Calculated properties

Task: estimate the PBE0-D3(BJ)//ωB97X-D3(BJ) result for the electron-impact fragmentation of MnO₂Cl gas into the cation MnO₂⁺ and the atomic anion Cl⁻ (remark: not checked against measurements; the double hybrid and the other functionals disagree; a ground state's spin is unsure).
Answer: thermochemical threshold energy at 0 K 9.95 eV

Task: estimate the r²SCAN result for Rh divacancy in Rh (space group Fm-3m) (remark: this method missed its lab check on diffusion in compounds, but not in pure metals).
Answer: formation energy 3.57 eV